Co4Rh (I4/m, No. 87) by r²SCAN -> d(log moment)/d(log volume) 0.37, bulk modulus 213 GPa
Ba2PtBiN (P4/mmm, No. 123) by r²SCAN+rVV10 -> reflection dip wavelength λ_dip 480 nm, dip reflectivity R_dip 35 %
C15 LaMg2 by r²SCAN -> La 5d projected DOS at the Fermi level (states/eV per La atom) 1.42, La 4f projected DOS at the Fermi level (states/eV per La atom) 0.12
Ra2HfSe4 (I4/mmm, No. 139) by HSE -> computed electronic band gap 1.29 eV